HfO2:Si,Ti (3.12 and 3.12 cat%, respectively) in the monoclinic P21/c phase, no applied stress, one SQS realization with cell contents Hf30SiTiO64 | LDA (remark: not checked against measurements) | short lattice constant of the pseudocubic cell: 5.028 angstrom | second-longest pseudocubic lattice parameter: 5.102 angstrom | longest pseudocubic axis: 5.220 angstrom
Cr-substituted m-phase HfO2 (P21/c) with a Cr cation fraction of 12.5% and a compensating O-vacancy fraction of 3.12%, no applied stress, one SQS realization with cell contents Hf28Cr4O62 | GGA-PBEsol (remark: not checked against measurements) | short lattice constant of the pseudocubic cell: 5.092 angstrom | second-longest pseudocubic lattice parameter: 5.121 angstrom | longest pseudocubic axis: 5.262 angstrom
antipolar orthorhombic ZrO2 (Pbca) with 3.12% of the cations replaced by Gd and 1.56% of the anions by F, no applied stress, one SQS realization with cell contents Zr31GdO63F | LDA (remark: not checked against measurements) | short lattice constant of the pseudocubic cell: 4.998 angstrom | second-longest pseudocubic lattice parameter: 5.045 angstrom | longest pseudocubic axis: 5.219 angstrom
ZrO2 + 6.25 at.% Lu + 6.25 at.% Ta (cation basis), orthorhombic Pbca, antipolar, no applied stress, one SQS realization with cell contents Zr28Lu2Ta2O64 | GGA-PBEsol (remark: not checked against measurements) | short lattice constant of the pseudocubic cell: 5.022 angstrom | second-longest pseudocubic lattice parameter: 5.073 angstrom | longest pseudocubic axis: 5.246 angstrom
(Y, Ce)-codoped Hf0.5Zr0.5O2 in the antipolar Pbca structure (6.25% and 3.12% cation substitution, respectively, with compensating vacancies at 1.56% of O sites), no applied stress, one SQS realization with cell contents Zr15Hf14Y2CeO63 | GGA-PBEsol | short lattice constant of the pseudocubic cell: 5.041 angstrom | second-longest pseudocubic lattice parameter: 5.098 angstrom | longest pseudocubic axis: 5.247 angstrom
Fe-doped antipolar orthorhombic Pbca Hf0.5Zr0.5O2 with 18.8% Fe on the cation sites and 4.69% charge-compensating O vacancies on the O sites, no applied stress, one SQS realization with cell contents Hf13Zr13Fe6O61 | GGA-PBEsol (remark: not checked against measurements) | short lattice constant of the pseudocubic cell: 4.989 angstrom | second-longest pseudocubic lattice parameter: 5.047 angstrom | longest pseudocubic axis: 5.196 angstrom
Al-substituted m-phase Hf0.5Zr0.5O2 (P21/c) with an Al cation fraction of 6.25% and a compensating O-vacancy fraction of 1.56%, epitaxially strained to the (001) plane of the polar phase at -3% biaxial strain, in its own lowest-energy orientation, single Hf15Zr15Al2O63 SQS | LDA (remark: not checked against measurements) | short lattice constant of the pseudocubic cell: 4.828 angstrom | second-longest pseudocubic lattice parameter: 5.023 angstrom | longest pseudocubic axis: 5.342 angstrom
non-polar orthorhombic (Pbcn) HfO2 with Al on 3.12% of the cation sites and Ta on 3.12% of the cation sites, stress-free, one quasi-random Hf30AlTaO64 cell | r2SCAN+rVV10 (remark: not checked against measurements) | short lattice constant of the pseudocubic cell: 4.882 angstrom | second-longest pseudocubic lattice parameter: 5.183 angstrom | longest pseudocubic axis: 5.694 angstrom
HfO2:Sc,Nb (3.12 and 3.12 cat%, respectively) in the monoclinic P21/c phase, no applied stress, one SQS realization with cell contents Hf30ScNbO64 | HSE (remark: not checked against measurements) | short lattice constant of the pseudocubic cell: 5.121 angstrom | second-longest pseudocubic lattice parameter: 5.167 angstrom | longest pseudocubic axis: 5.298 angstrom
ZrO2 in the orthorhombic Pbcn structure with 37.5% Sn substitution on the cation sublattice, no applied stress, one SQS realization with cell contents Zr20Sn12O64 | r2SCAN+rVV10 (remark: not checked against measurements) | short lattice constant of the pseudocubic cell: 4.927 angstrom | second-longest pseudocubic lattice parameter: 5.199 angstrom | longest pseudocubic axis: 5.674 angstrom
ZrO2, tetragonal, S.G. P42/nmc, 6.25% of cation sites occupied by Si, epitaxially strained to the (001) plane of the polar phase at 0% biaxial strain, in its own lowest-energy orientation, single Zr30Si2O64 SQS | GGA-PBEsol (remark: not checked against measurements; the tetragonal cell is distorted, and is tetragonal only on average) | short lattice constant of the pseudocubic cell: 5.038 angstrom | second-longest pseudocubic lattice parameter: 5.047 angstrom | longest pseudocubic axis: 5.290 angstrom
Ba-substituted m-phase HfO2 (P21/c) with a Ba cation fraction of 3.12% and a compensating O-vacancy fraction of 1.56%, epitaxially strained to the (111) plane of the polar phase at +1% biaxial strain, in its own lowest-energy orientation, single Hf31BaO63 SQS | GGA-PBEsol (remark: not checked against measurements) | short lattice constant of the pseudocubic cell: 4.919 angstrom | second-longest pseudocubic lattice parameter: 5.090 angstrom | longest pseudocubic axis: 5.290 angstrom
Hf0.5Zr0.5O2 in the tetragonal P42/nmc structure with Y replacing 12.5% of the cations, charge-balanced by vacancies on 3.12% of the O sites, epitaxially strained to the (111) plane of the polar phase at -2% biaxial strain, in its own lowest-energy orientation, single Hf14Zr14Y4O62 SQS | LDA (remark: not checked against measurements) | short lattice constant of the pseudocubic cell: 5.031 angstrom | second-longest pseudocubic lattice parameter: 5.058 angstrom | longest pseudocubic axis: 5.063 angstrom
Hf0.5Zr0.5O2, tetragonal, S.G. P42/nmc, 6.25% of cation sites occupied by Ti, epitaxially strained to the (111) plane of the polar phase at -2% biaxial strain, in its own lowest-energy orientation, single Hf15Zr15Ti2O64 SQS | LDA (remark: not checked against measurements; the tetragonal cell is distorted, and is tetragonal only on average) | short lattice constant of the pseudocubic cell: 5.025 angstrom | second-longest pseudocubic lattice parameter: 5.049 angstrom | longest pseudocubic axis: 5.164 angstrom
monoclinic ZrO2 (space group P21/c) in which yttrium substitutes for 12.5% of the cations, filling one by one consecutive cation layers normal to b of the polar phase, and 3.12% of the oxygen sites are left empty to compensate, no applied stress or strain, modeled with a Zr28Y4O62 cell | r²SCAN | short lattice constant of the pseudocubic cell: 5.200 angstrom | second-longest pseudocubic lattice parameter: 5.248 angstrom | longest pseudocubic axis: 5.338 angstrom
P42/nmc Ce:ZrO2 (12.5% Ce on the cation sublattice, dopants filling adjacent (100) cation planes in sequence, indexed in the polar-phase cell), no applied stress or strain, modeled with a Zr28Ce4O64 cell | r2SCAN+rVV10 | short lattice constant of the pseudocubic cell: 5.122 angstrom | second-longest pseudocubic lattice parameter: 5.123 angstrom | longest pseudocubic axis: 5.237 angstrom
antipolar orthorhombic (Pbca) ZrO2 with Te on 6.25% of the cation sites, stress-free, one quasi-random Zr30Te2O64 cell | r²SCAN (remark: not checked against measurements) | short lattice constant of the pseudocubic cell: 5.066 angstrom | second-longest pseudocubic lattice parameter: 5.119 angstrom | longest pseudocubic axis: 5.285 angstrom
tetragonal (P42/nmc) HfO2 with Ti on 6.25% of the cation sites, clamped to the polar phase's (111) plane at +2% biaxial strain, in its own lowest orientation, one quasi-random Hf30Ti2O64 cell | r²SCAN (remark: not checked against measurements; the tetragonal cell is distorted, and is tetragonal only on average) | short lattice constant of the pseudocubic cell: 5.073 angstrom | second-longest pseudocubic lattice parameter: 5.080 angstrom | longest pseudocubic axis: 5.216 angstrom
tetragonal (P42/nmc) HfO2 co-doped with Gd on 3.12% and Sc on 3.12% of the cation sites, with compensating vacancies on 1.56% of the O sites, no applied stress, one SQS realization with cell contents Hf30GdScO63 | HSE (remark: not checked against measurements; the tetragonal cell is distorted, and is tetragonal only on average) | short lattice constant of the pseudocubic cell: 5.078 angstrom | second-longest pseudocubic lattice parameter: 5.106 angstrom | longest pseudocubic axis: 5.206 angstrom
tetragonal (P42/nmc) ZrO2 with Ge on 9.38% of the cation sites, stress-free, one quasi-random Zr29Ge3O64 cell | r²SCAN (remark: not checked against measurements) | short lattice constant of the pseudocubic cell: 5.067 angstrom | second-longest pseudocubic lattice parameter: 5.075 angstrom | longest pseudocubic axis: 5.248 angstrom
Ge-doped polar orthorhombic Hf0.5Zr0.5O2 (Pca2₁) with Ge on 6.25% of cation sites, epitaxially strained to the (111) plane of the polar phase at 0% biaxial strain, in its own lowest-energy orientation, single Hf15Zr15Ge2O64 SQS | GGA-PBEsol (remark: not checked against measurements) | short lattice constant of the pseudocubic cell: 5.006 angstrom | second-longest pseudocubic lattice parameter: 5.038 angstrom | longest pseudocubic axis: 5.274 angstrom
antipolar orthorhombic (Pbca) Hf0.5Zr0.5O2 with Ti on 25% of the cation sites, stress-free, one quasi-random Hf12Zr12Ti8O64 cell | GGA-PBEsol (remark: not checked against measurements) | short lattice constant of the pseudocubic cell: 4.925 angstrom | second-longest pseudocubic lattice parameter: 4.994 angstrom | longest pseudocubic axis: 5.166 angstrom
antipolar o-Hf0.5Zr0.5O2 (Pbca) with Ce substituted at 6.25% of the cation sites, epitaxially strained to the (001) plane of the polar phase at -2% biaxial strain, in its own lowest-energy orientation, single Hf15Zr15Ce2O64 SQS | LDA (remark: not checked against measurements) | short lattice constant of the pseudocubic cell: 4.924 angstrom | second-longest pseudocubic lattice parameter: 5.111 angstrom | longest pseudocubic axis: 5.219 angstrom
tetragonal (P42/nmc) ZrO2 with Ba on 6.25% of the cation sites and compensating vacancies on 3.12% of the O sites, stress-free, one quasi-random Zr30Ba2O62 cell | LDA (remark: not checked against measurements; the tetragonal cell is distorted, and is tetragonal only on average) | short lattice constant of the pseudocubic cell: 5.073 angstrom | second-longest pseudocubic lattice parameter: 5.089 angstrom | longest pseudocubic axis: 5.138 angstrom